Calculated properties

With HSE06 on r2SCAN geometries, we obtain for an O vacancy (charge +1; the missing O was bonded to 1 In and 3 Zn; nearest metals Zn at 1.9 Å, In at 1.9 Å, Zn at 2.3 Å, Zn at 2.5 Å and Zn at 3.5 Å) in amorphous multicomponent oxide with In, Ga and Zn cations in a mole ratio of 1:1:2 (remark: not checked against measurements; a learned potential made the glass; this form is never the stable one in HSE06) an rms EPR linewidth ΔB_rms (whole pattern, In, Ga and H hyperfine structure) of 371.6 mT, a root-mean-square width of the entire electron spin resonance spectrum arising from indium, gallium and hydrogen hyperfine interactions (neglecting the nucleus that broadens it most) of 4.5 mT and an unpaired-spin participation ratio relative to the cell size (about 160 atoms) of 0.041. Calculations on an O vacancy (charge +1; the missing O was bonded to 2 In and 1 Ga; nearest metals In at 2.0 Å, Ga at 2.0 Å, In at 2.1 Å, Ga at 3.3 Å and Zn at 3.5 Å) in amorphous InGaZnO4 quenched at 3 K/ps with HSE06 on r2SCAN geometries (remark: not checked against measurements; a learned potential made the glass; it may ionize in a larger cell; this form is never the stable one in HSE06) yield an rms EPR linewidth ΔB_rms (whole pattern, In, Ga and H hyperfine structure) of 388.2 mT, a root-mean-square width of the entire electron spin resonance spectrum arising from indium, gallium and hydrogen hyperfine interactions (neglecting the nucleus that broadens it most) of 93.7 mT and an unpaired-spin participation ratio relative to the cell size (about 170 atoms) of 0.047. With r²SCAN, we obtain for an O vacancy (charge +1; the missing O was bonded to 1 Ga and 2 Zn; nearest metals Ga at 1.8 Å, Zn at 2.1 Å, Zn at 2.3 Å, Zn at 3.2 Å and Ga at 3.4 Å) in a-GaZnO (Ga:Zn = 1:2) (remark: not checked against measurements; a learned potential made the glass; it may ionize in a larger cell; this form is never the stable one in HSE06) an rms EPR linewidth ΔB_rms (whole pattern, In, Ga and H hyperfine structure) of 61.1 mT, a root-mean-square width of the entire electron spin resonance spectrum arising from indium, gallium and hydrogen hyperfine interactions (neglecting the nucleus that broadens it most) of 4.9 mT and an unpaired-spin participation ratio relative to the cell size (about 160 atoms) of 0.064. With r²SCAN, we obtain for an O vacancy (charge +1; the missing O was bonded to 4 Zn; nearest metals Zn at 1.6 Å, Zn at 2.1 Å, Zn at 2.7 Å, Zn at 2.7 Å and Ga at 3.2 Å) in a-GaZnO (Ga:Zn = 1:5) (remark: not checked against measurements; a learned potential made the glass; this form is never the stable one in HSE06) an rms EPR linewidth ΔB_rms (whole pattern, In, Ga and H hyperfine structure) of 1.3 mT, a root-mean-square width of the entire electron spin resonance spectrum arising from indium, gallium and hydrogen hyperfine interactions (neglecting the nucleus that broadens it most) of 0.6 mT and an unpaired-spin participation ratio relative to the cell size (about 150 atoms) of 0.061. Calculations on an O vacancy (charge +1; the missing O was bonded to 2 In and 2 Zn; nearest metals Zn at 1.8 Å, In at 2.1 Å, Zn at 2.2 Å, In at 2.9 Å and Zn at 3.0 Å) in a-InZnO (In:Zn = 1:3) with r²SCAN (remark: not checked against measurements; a learned potential made the glass; it may ionize in a larger cell; this form is never the stable one in HSE06) yield an rms EPR linewidth ΔB_rms (whole pattern, In, Ga and H hyperfine structure) of 117.0 mT, a root-mean-square width of the entire electron spin resonance spectrum arising from indium, gallium and hydrogen hyperfine interactions (neglecting the nucleus that broadens it most) of 8.9 mT and an unpaired-spin participation ratio relative to the cell size (about 150 atoms) of 0.084. With HSE06 on r2SCAN geometries, we obtain for an O vacancy (charge +1; the missing O was bonded to 2 In and 1 Ga; nearest metals In at 2.0 Å, Ga at 3.1 Å, In at 3.1 Å, Ga at 3.2 Å and Ga at 3.2 Å) in amorphous In-Ga oxide (In:Ga = 1:1) (remark: not checked against measurements; a learned potential made the glass; this form is never the stable one in HSE06) an rms EPR linewidth ΔB_rms (whole pattern, In, Ga and H hyperfine structure) of 819.3 mT, a root-mean-square width of the entire electron spin resonance spectrum arising from indium, gallium and hydrogen hyperfine interactions (neglecting the nucleus that broadens it most) of 15.0 mT and an unpaired-spin participation ratio relative to the cell size (about 180 atoms) of 0.016. With r²SCAN, we obtain for an O vacancy (charge +1; the missing O was bonded to 3 In; nearest metals In at 1.8 Å, In at 2.3 Å, In at 2.7 Å, In at 3.8 Å and In at 3.9 Å) in amorphous multicomponent oxide with In, Ga and Zn cations in a mole ratio of 4:1:1 (remark: not checked against measurements; a learned potential made the glass; it may ionize in a larger cell; this form is never the stable one in HSE06) an rms EPR linewidth ΔB_rms (whole pattern, In, Ga and H hyperfine structure) of 212.3 mT, a root-mean-square width of the entire electron spin resonance spectrum arising from indium, gallium and hydrogen hyperfine interactions (neglecting the nucleus that broadens it most) of 135.2 mT and an unpaired-spin participation ratio relative to the cell size (about 170 atoms) of 0.091. With HSE06 on r2SCAN geometries, we obtain for an O vacancy (charge +1; the missing O was bonded to 3 Ga; nearest metals Ga at 1.8 Å, Ga at 2.1 Å, Ga at 2.6 Å, Ga at 3.1 Å and Ga at 3.1 Å) in a-GaZnO (Ga:Zn = 5:1) (remark: not checked against measurements; a learned potential made the glass; this form is never the stable one in HSE06) an rms EPR linewidth ΔB_rms (whole pattern, In, Ga and H hyperfine structure) of 176.2 mT, a root-mean-square width of the entire electron spin resonance spectrum arising from indium, gallium and hydrogen hyperfine interactions (neglecting the nucleus that broadens it most) of 3.5 mT and an unpaired-spin participation ratio relative to the cell size (about 170 atoms) of 0.017. With r²SCAN, we obtain for an O vacancy (charge +1; the missing O was bonded to 1 In and 2 Zn; nearest metals Zn at 1.9 Å, Zn at 1.9 Å, In at 2.1 Å, Zn at 3.3 Å and Zn at 3.4 Å) in a-InZnO (In:Zn = 1:2) (remark: not checked against measurements; a learned potential made the glass; this form is never the stable one in HSE06) an rms EPR linewidth ΔB_rms (whole pattern, In, Ga and H hyperfine structure) of 66.2 mT, a root-mean-square width of the entire electron spin resonance spectrum arising from indium, gallium and hydrogen hyperfine interactions (neglecting the nucleus that broadens it most) of 3.0 mT and an unpaired-spin participation ratio relative to the cell size (about 160 atoms) of 0.094. Calculations on an O vacancy (charge +1; the missing O was bonded to 2 Ga and 2 Zn; nearest metals Ga at 1.8 Å, Ga at 1.8 Å, Zn at 2.3 Å, Zn at 2.4 Å and Zn at 3.5 Å) in a-GaZnO (Ga:Zn = 1:1) with HSE06 on r2SCAN geometries (remark: not checked against measurements; a learned potential made the glass; this form is never the stable one in HSE06) yield an rms EPR linewidth ΔB_rms (whole pattern, In, Ga and H hyperfine structure) of 80.1 mT, a root-mean-square width of the entire electron spin resonance spectrum arising from indium, gallium and hydrogen hyperfine interactions (neglecting the nucleus that broadens it most) of 7.9 mT and an unpaired-spin participation ratio relative to the cell size (about 160 atoms) of 0.037. With HSE06 on r2SCAN geometries, we obtain for an O vacancy holding one H (charge 0; as H on metal; the missing O was bonded to 3 Ga; nearest metals Ga at 1.7 Å, Ga at 2.0 Å, Ga at 2.1 Å, Ga at 3.4 Å and Ga at 3.6 Å) in amorphous multicomponent oxide with In, Ga and Zn cations in a mole ratio of 1:3:2 (remark: not checked against measurements; a learned potential made the glass; this form is never the stable one in HSE06) an rms EPR linewidth ΔB_rms (whole pattern, In, Ga and H hyperfine structure) of 78.7 mT, a root-mean-square width of the entire electron spin resonance spectrum arising from indium, gallium and hydrogen hyperfine interactions (neglecting the nucleus that broadens it most) of 34.7 mT and an unpaired-spin participation ratio relative to the cell size (about 170 atoms) of 0.040. With r²SCAN, we obtain for interstitial H (charge 0; as H on metal; nearest metals Zn at 1.7 Å, Zn at 1.9 Å, Zn at 2.7 Å, In at 3.0 Å and Zn at 3.1 Å) in amorphous multicomponent oxide with In, Ga and Zn cations in a mole ratio of 3:1:2 (remark: not checked against measurements; a learned potential made the glass; the structure isn't a minimum in HSE06; this form is never the stable one in HSE06) an rms EPR linewidth ΔB_rms (whole pattern, In, Ga and H hyperfine structure) of 17.1 mT, a root-mean-square width of the entire electron spin resonance spectrum arising from indium, gallium and hydrogen hyperfine interactions (neglecting the nucleus that broadens it most) of 8.5 mT and an unpaired-spin participation ratio relative to the cell size (about 170 atoms) of 0.041. Calculations on an O vacancy (charge +1; the missing O was bonded to 1 Ga and 3 Zn; nearest metals Zn at 1.8 Å, Zn at 2.1 Å, Zn at 2.3 Å, Ga at 2.7 Å and Zn at 2.9 Å) in amorphous multicomponent oxide with In, Ga and Zn cations in a mole ratio of 1:3:6 with LAK on r2SCAN geometries (remark: not checked against measurements; a learned potential made the glass; this form is never the stable one in HSE06) yield an rms EPR linewidth ΔB_rms (whole pattern, In, Ga and H hyperfine structure) of 2.8 mT, a root-mean-square width of the entire electron spin resonance spectrum arising from indium, gallium and hydrogen hyperfine interactions (neglecting the nucleus that broadens it most) of 1.7 mT and an unpaired-spin participation ratio relative to the cell size (about 150 atoms) of 0.048. With r²SCAN, we obtain for an O vacancy (charge +1; the missing O was bonded to 2 In and 1 Ga; nearest metals Ga at 1.9 Å, In at 2.2 Å, In at 2.6 Å, In at 3.5 Å and In at 3.7 Å) in amorphous multicomponent oxide with In, Ga and Zn cations in a mole ratio of 3:1:1 (remark: not checked against measurements; a learned potential made the glass; it may ionize in a larger cell; this form is never the stable one in HSE06) an rms EPR linewidth ΔB_rms (whole pattern, In, Ga and H hyperfine structure) of 108.2 mT, a root-mean-square width of the entire electron spin resonance spectrum arising from indium, gallium and hydrogen hyperfine interactions (neglecting the nucleus that broadens it most) of 59.5 mT and an unpaired-spin participation ratio relative to the cell size (about 170 atoms) of 0.056. Calculations on an O vacancy (charge +1; the missing O was bonded to 3 In; nearest metals In at 2.1 Å, In at 2.3 Å, In at 2.4 Å, In at 2.8 Å and Ga at 3.7 Å) in a-InGaO (In:Ga = 3:1) with HSE06 on r2SCAN geometries (remark: not checked against measurements; a learned potential made the glass; it may ionize in a larger cell; this form is never the stable one in HSE06) yield an rms EPR linewidth ΔB_rms (whole pattern, In, Ga and H hyperfine structure) of 160.7 mT, a root-mean-square width of the entire electron spin resonance spectrum arising from indium, gallium and hydrogen hyperfine interactions (neglecting the nucleus that broadens it most) of 85.5 mT and an unpaired-spin participation ratio relative to the cell size (about 180 atoms) of 0.076. Calculations on interstitial H (charge 0; with a neutral H atom or a hole on O) in a-InGaO (In:Ga = 1:5) with r²SCAN (remark: not checked against measurements; a learned potential made the glass; such forms are almost never the stable ones; most sites aren't minima in HSE06) yield a square root of the second central moment of the full In, Ga and H EPR hyperfine pattern (mean over 5 sites) of 23.1 mT, a minimum standard deviation of the full EPR spectrum due to In, Ga and H hyperfine coupling among 5 sites of 21.2 mT, a highest root-mean-square width of the overall ESR hyperfine envelope from In, Ga and H nuclei among 5 sites of 24.7 mT and a 1σ scatter over 5 sites in the square root of the second central moment of the full ESR spectrum from In, Ga and H hyperfine splittings of 1.4 mT. With r²SCAN, we obtain for an O vacancy (charge +1; the missing O was bonded to 3 Ga; nearest metals Ga at 1.8 Å, Ga at 1.9 Å, Ga at 2.6 Å, Ga at 3.1 Å and Ga at 3.5 Å) in amorphous Ga2O3 (remark: not checked against measurements; a learned potential made the glass; this form is never the stable one in HSE06) an rms EPR linewidth ΔB_rms (whole pattern, In, Ga and H hyperfine structure) of 105.9 mT, a root-mean-square width of the entire electron spin resonance spectrum arising from indium, gallium and hydrogen hyperfine interactions (neglecting the nucleus that broadens it most) of 15.6 mT and an unpaired-spin participation ratio relative to the cell size (about 180 atoms) of 0.033. With HSE06 on r2SCAN geometries, we obtain for an O vacancy (charge +1; the missing O was bonded to 2 Ga and 2 Zn; nearest metals Ga at 1.8 Å, Ga at 2.0 Å, Zn at 2.5 Å, Zn at 2.5 Å and Zn at 2.8 Å) in a-GaZnO (Ga:Zn = 2:1) (remark: not checked against measurements; a learned potential made the glass; this form is never the stable one in HSE06) an rms EPR linewidth ΔB_rms (whole pattern, In, Ga and H hyperfine structure) of 55.4 mT, a root-mean-square width of the entire electron spin resonance spectrum arising from indium, gallium and hydrogen hyperfine interactions (neglecting the nucleus that broadens it most) of 31.5 mT and an unpaired-spin participation ratio relative to the cell size (about 170 atoms) of 0.051. Calculations on an O vacancy (charge +1; the missing O was bonded to 3 In; nearest metals In at 1.7 Å, In at 2.2 Å, In at 2.3 Å, In at 3.2 Å and In at 3.6 Å) in amorphous multicomponent oxide with In, Ga and Zn cations in a mole ratio of 10:1:1 with r²SCAN (remark: not checked against measurements; a learned potential made the glass; this form is never the stable one in HSE06) yield an rms EPR linewidth ΔB_rms (whole pattern, In, Ga and H hyperfine structure) of 350.9 mT, a root-mean-square width of the entire electron spin resonance spectrum arising from indium, gallium and hydrogen hyperfine interactions (neglecting the nucleus that broadens it most) of 24.1 mT and an unpaired-spin participation ratio relative to the cell size (about 180 atoms) of 0.042. Calculations on an O vacancy (charge +1; the missing O was bonded to 4 Zn; nearest metals Zn at 1.8 Å, Zn at 1.9 Å, Zn at 2.0 Å, Zn at 2.5 Å and Zn at 3.2 Å) in a-InZnO (In:Zn = 1:5) with LAK on r2SCAN geometries (remark: not checked against measurements; a learned potential made the glass; this form is never the stable one in HSE06) yield an rms EPR linewidth ΔB_rms (whole pattern, In, Ga and H hyperfine structure) of 2.5 mT, a root-mean-square width of the entire electron spin resonance spectrum arising from indium, gallium and hydrogen hyperfine interactions (neglecting the nucleus that broadens it most) of 1.9 mT and an unpaired-spin participation ratio relative to the cell size (about 150 atoms) of 0.083. Calculations on interstitial H (charge 0; as H on metal; nearest metals Zn at 1.8 Å, Zn at 1.9 Å, Zn at 2.9 Å, Zn at 2.9 Å and Ga at 3.2 Å) in amorphous In-Ga-Zn oxide (In:Ga:Zn = 1:1:4) with HSE06 on r2SCAN geometries (remark: not checked against measurements; a learned potential made the glass; this form is never the stable one in HSE06) yield an rms EPR linewidth ΔB_rms (whole pattern, In, Ga and H hyperfine structure) of 15.7 mT, a root-mean-square width of the entire electron spin resonance spectrum arising from indium, gallium and hydrogen hyperfine interactions (neglecting the nucleus that broadens it most) of 1.2 mT and an unpaired-spin participation ratio relative to the cell size (about 160 atoms) of 0.026. Calculations on an O vacancy holding one H (charge 0; as H on metal; the missing O was bonded to 2 In, 1 Ga and 1 Zn; nearest metals Ga at 2.0 Å, In at 2.1 Å, In at 2.2 Å, Zn at 2.4 Å and In at 3.4 Å) in amorphous In-Ga-Zn oxide (In:Ga:Zn = 5:1:3) with r²SCAN (remark: not checked against measurements; a learned potential made the glass; this form is never the stable one in HSE06) yield an rms EPR linewidth ΔB_rms (whole pattern, In, Ga and H hyperfine structure) of 531.6 mT, a root-mean-square width of the entire electron spin resonance spectrum arising from indium, gallium and hydrogen hyperfine interactions (neglecting the nucleus that broadens it most) of 9.3 mT and an unpaired-spin participation ratio relative to the cell size (about 170 atoms) of 0.037. With r²SCAN, we obtain for an O vacancy holding one H (charge 0; as H on metal; the missing O was bonded to 2 In and 2 Ga; nearest metals In at 1.7 Å, Zn at 1.8 Å, Ga at 2.2 Å, Ga at 3.2 Å and Ga at 3.6 Å) in amorphous In-Ga-Zn oxide (In:Ga:Zn = 2:3:1) (remark: not checked against measurements; a learned potential made the glass; it may ionize in a larger cell; this form is never the stable one in HSE06) an rms EPR linewidth ΔB_rms (whole pattern, In, Ga and H hyperfine structure) of 172.4 mT, a root-mean-square width of the entire electron spin resonance spectrum arising from indium, gallium and hydrogen hyperfine interactions (neglecting the nucleus that broadens it most) of 30.9 mT and an unpaired-spin participation ratio relative to the cell size (about 170 atoms) of 0.055. Calculations on an O vacancy holding one H (charge 0; as H on metal; the missing O was bonded to 3 In and 1 Ga; nearest metals Ga at 1.8 Å, In at 2.4 Å, In at 2.5 Å, In at 2.6 Å and Ga at 3.4 Å) in amorphous multicomponent oxide with In, Ga and Zn cations in a mole ratio of 2:1:2 with LAK on r2SCAN geometries (remark: not checked against measurements; a learned potential made the glass; it may ionize in a larger cell; this form is never the stable one in HSE06) yield an rms EPR linewidth ΔB_rms (whole pattern, In, Ga and H hyperfine structure) of 156.3 mT, a root-mean-square width of the entire electron spin resonance spectrum arising from indium, gallium and hydrogen hyperfine interactions (neglecting the nucleus that broadens it most) of 19.0 mT and an unpaired-spin participation ratio relative to the cell size (about 160 atoms) of 0.023.